First-principles data

CaMg4O5 (I4/m, no. 87)
functional: HSE06
calculated E_g (direct): 5.99 eV